Calculated properties

single W atom adsorbed at an A-type, square-microfaceted step of Mg(0001) by RPBE (remark: the same calculation in r2SCAN+rVV10 missed its lab check on barriers; the adatom is metastable, as it's lower once it enters or rearranges the surface) => hopping activation energy along the base of the step 0.444 eV
a single Mn adatom at an A step (with a square microfacet) of Zn(0001) by RPBE (remark: the same calculation in r2SCAN+rVV10 missed its lab check on barriers; the adatom is metastable, as it's lower once it enters or rearranges the surface) => hopping activation energy along the base of the step 0.040 eV